According to ωB97X-D3(BJ), the pre-reactive complex for gas-phase ligand exchange between PtCl2(CO)2 and SiH2I2 to form PtClI(CO)2 and SiH2ClI (in the singlet electronic state) has an interatomic distance R(Pt-Cl) for the bond cleaved during the reaction of 2.29 Å, a MBO of the Pt–Cl bond that breaks in the reaction of 0.80, an interatomic distance R(Si-I) for the bond cleaved during the reaction of 2.42 Å, a MBO of the Si–I bond that breaks in the reaction of 1.14, a r_Pt–I (bond formed during the reaction) of 3.98 Å and a Pt-I Mayer bond order (bond formed by the reaction) of 0.04.

According to ωB97X-D3(BJ), the gas-phase ligand exchange Pt(acac)2 + SiH2Cl2 → Pt(acac)Cl + SiH2ClOC(CH3)(CHC(CH3)(O)) (acac: acetylacetonate) has a Pt-Cl distance (new bond, first product) of 2.22 Å, a MBO(Pt–Cl) for the new bond in the first product of 0.96, a Hirshfeld partial charge on the Pt atom of the first product of 0.23 e, a Si–O internuclear separation for the new bond in the second-listed product of 1.72 Å, a Mayer bond order between the newly bonded Si and O atoms in the second product of 1.38 and a Hirshfeld charge of the silicon atom in the second product of 0.35 e.

According to ωB97X-D3(BJ), the TS of the silylation PtCl2(CO)2(g) + SiH2Cl2(g) → Pt(SiHCl2)Cl(CO)2(g) + HCl(g) (singlet pathway, elementary step 2 of 2) has an interatomic distance R(Pt-Cl) for the bond cleaved during the reaction of 2.58 Å, a MBO of the Pt–Cl bond that breaks in the reaction of 0.40, an interatomic distance R(H-Si) for the bond cleaved during the reaction of 2.86 Å, a MBO of the H–Si bond that breaks in the reaction of 0.07, a r_Pt–Si (bond formed during the reaction) of 2.33 Å and a Pt-Si Mayer bond order (bond formed by the reaction) of 0.86.

According to ωB97X-D3(BJ), gaseous PtCl2(CO)⁺ (doublet, cation of: carbonyldichloroplatinum) has a Pt–Cl distance (center to ligand) of 2.180 Å, a Pt–C distance of 1.845 Å, a θ(C–Pt–Cl) of 95 degrees and an angle Cl-Pt-Cl of 169 degrees.

According to ωB97X-D3(BJ), the prereaction complex for the insertion PtCl2(CO)2(g) + SiCl2(g) → Pt(SiCl3)Cl(CO)2(g) (in the singlet electronic state) has an interatomic distance R(Pt-Cl) for the bond cleaved during the reaction of 2.32 Å, a MBO of the Pt–Cl bond that breaks in the reaction of 0.62, a r_Pt–Si (bond formed during the reaction) of 3.75 Å, a Pt-Si Mayer bond order (bond formed by the reaction) of 0.00, a r_Si–Cl (bond formed during the reaction) of 2.52 Å and a Si-Cl Mayer bond order (bond formed by the reaction) of 0.45.

At the ωB97X-D3(BJ) level, the reaction of PtCl2(CO)2 with HI to form PtClI(CO)2 and HCl in the gas phase shows a r(Pt–Cl) of the reacting bond in the first reactant of 2.28 Å, a Mayer bond order of the first reactant's reacting platinum–chlorine bond of 0.81, a Hirshfeld partial charge on the Pt atom of the first reactant of 0.33 e, a length of the reacting H–I bond in the second reactant of 1.61 Å and a MBO of the reacting H–I bond in reactant 2 of 0.99.

At the ωB97X-D3(BJ) level, gaseous PtCl2(CO) (name: carbonyldichloroplatinum) shows a Pt–Cl distance (center to ligand) of 2.251 Å, a Pt–C distance of 1.790 Å, a θ(C–Pt–Cl) of 97 degrees and an angle Cl-Pt-Cl of 165 degrees.

At the ωB97X-D3(BJ) level, the gas-phase ligand exchange PtCl2(CO)2 + SiH2I2 → PtClI(CO)2 + SiH2ClI shows a r(Pt–Cl) of the reacting bond in the first reactant of 2.28 Å, a Mayer bond order of the first reactant's reacting platinum–chlorine bond of 0.81, a Hirshfeld partial charge on the Pt atom of the first reactant of 0.33 e, a length of the reacting Si–I bond in the second reactant of 2.41 Å, a MBO of the reacting Si–I bond in reactant 2 of 1.18 and a q(Si) (Hirshfeld, second reactant) of 0.24 e.

According to ωB97X-D3(BJ), the gas-phase ligand-exchange TS for PtCl2(CO)2 + SiH(CH3)3 → PtHCl(CO)2 + SiCl(CH3)3 (on the singlet potential energy surface) has a length of the Pt-Cl bond being cleaved of 2.71 Å, a Mayer bond order (MBO) of the Pt–Cl bond being broken of 0.29, a length of the Si-H bond being cleaved of 1.72 Å, a Mayer bond order (MBO) of the Si–H bond being broken of 0.36, a distance between the Pt and H atoms of the bond being made of 1.64 Å and a Mayer bond index for the forming Pt-H bond of 0.54.

According to ωB97X-D3(BJ), the PtCl2(CO)2 + HI → PtClI(CO)2 + HCl TS (protolysis, gas phase) (on the singlet potential energy surface) has a length of the Pt-Cl bond being cleaved of 2.48 Å, a Mayer bond order (MBO) of the Pt–Cl bond being broken of 0.50, a length of the H-I bond being cleaved of 1.91 Å, a Mayer bond order (MBO) of the H–I bond being broken of 0.47, a distance between the Pt and I atoms of the bond being made of 2.93 Å and a Mayer bond index for the forming Pt-I bond of 0.35.

At the ωB97X-D3(BJ) level, the gas-phase insertion PtCl2(CO)2 + SiH2 → Pt(SiH2Cl)Cl(CO)2 shows a r(Pt–Cl) of the reacting bond in the first reactant of 2.28 Å, a Mayer bond order of the first reactant's reacting platinum–chlorine bond of 0.81 and a Hirshfeld partial charge on the Pt atom of the first reactant of 0.33 e.